Calculated properties

| crystal | symmetry | theory | result |
|---|---|---|---|
| Ti$_{2}$MoPt | P4/mmm, tetragonal | r²SCAN | Ti 3d orbital occupancy per atom 2.8; mean energy of the filled titanium 3d states measured from the Fermi level -2.02 eV; Mo 4d orbital occupancy per atom 5.6; mean energy of the filled molybdenum 4d states measured from the Fermi level -1.69 eV; Pt 5d orbital occupancy per atom 8.8; mean energy of the filled platinum 5d states measured from the Fermi level -4.41 eV |
| Ba2MgFe2B2P4O18 | P1 | r²SCAN+U | Ba 5p orbital occupancy per atom 6.0; barium 5p band centre (filled states only, valence band top at zero) -12.31 eV; Fe 3d orbital occupancy per atom 6.1; iron 3d band centre (filled states only, valence band top at zero) -3.38 eV; B 2p orbital occupancy per atom 1.1; boron 2p band centre (filled states only, valence band top at zero) -7.98 eV |
| InSn$_{2}$Bi | I$\bar{4}$2d, tetragonal | r²SCAN+rVV10 | Sn 5p orbital occupancy per atom 2.5; mean energy of the filled tin 5p states measured from the Fermi level -2.69 eV; Bi 6s orbital occupancy per atom 1.7; mean energy of the filled bismuth 6s states measured from the Fermi level -11.49 eV; Bi 6p orbital occupancy per atom 3.2; mean energy of the filled bismuth 6p states measured from the Fermi level -3.01 eV |
| C14H14ClNO2S | P-1 | r²SCAN+rVV10 | N 2p orbital occupancy per atom 3.9; nitrogen 2p band centre (filled states only, valence band top at zero) -5.22 eV; S 3p orbital occupancy per atom 1.6; sulfur 3p band centre (filled states only, valence band top at zero) -7.55 eV; Cl 3p orbital occupancy per atom 5.1; chlorine 3p band centre (filled states only, valence band top at zero) -3.17 eV |
| Y$_{2}$MnGa$_{10}$ | I4/mmm, tetragonal | r²SCAN | Ga 4p orbital occupancy per atom 2.2; mean energy of the filled gallium 4p states measured from the Fermi level -4.04 eV |
| Mg$_{2}$CuGa | Cmcm, orthorhombic | r²SCAN | Cu 3d orbital occupancy per atom 9.8; mean energy of the filled copper 3d states measured from the Fermi level -3.27 eV; Ga 4s orbital occupancy per atom 1.6; mean energy of the filled gallium 4s states measured from the Fermi level -6.67 eV; Ga 4p orbital occupancy per atom 3.5; mean energy of the filled gallium 4p states measured from the Fermi level -2.85 eV |
| C21H15ClO | Cc | r²SCAN+rVV10 | Cl 3p orbital occupancy per atom 5.1; chlorine 3p band centre (filled states only, valence band top at zero) -3.35 eV |
| LuNbOs$_{2}$ | P4/mmm, tetragonal | r²SCAN | Lu 5d orbital occupancy per atom 2.3; mean energy of the filled lutetium 5d states measured from the Fermi level -2.97 eV; Lu 4f orbital occupancy per atom 14; mean energy of the filled lutetium 4f states measured from the Fermi level -4.16 eV; Nb 4d orbital occupancy per atom 4.0; mean energy of the filled niobium 4d states measured from the Fermi level -3.75 eV |